First-principles data

A (110) slab of TiNbRu2 in P4/mmm, #123 (d_slab = 6.6 Å) was studied in DFT (PBE), where its work function φ equals 4.50 eV. A (001) slab of B20 NiSi (d_slab = 6.8 Å) was studied in DFT (PBE), where its work function φ equals 4.60 eV. Experimentally, NiSi (Pnma) has a work function of 4.82 eV. Within DFT (PBEsol), a (001) slab of Cu3Zn2 in Immm, #71 (d_slab = 20.0 Å) is found to have a work function φ of 4.50 eV. Within r2SCAN meta-GGA, the (110) surface of MnRhP4 in P2/m (9.7 Å film) (remark: doubtful) is found to have a work function φ of 5.12 eV. A sheet of TiSSe in P3m1 (2 layers) was studied in DFT-LDA (remark: doubtful), where its work function φ equals 5.65 eV. Within r2SCAN meta-GGA, the (10-10) surface of alpha-Ta2C in P-3m1 (10.7 Å film) is found to have a work function φ of 3.67 eV. A (001) slab of monoclinic NiWO4 (d_slab = 4.9 Å) was studied in DFT-LDA (remark: doubtful), where its work function φ equals 6.01 eV. A (110) slab of bcc Au (d_slab = 4.6 Å) was studied in optB88-vdW, where its work function φ equals 5.53 eV. In experiments on Au (fcc, Fm-3m), the work function is 5.2 eV (single crystal, (110) face).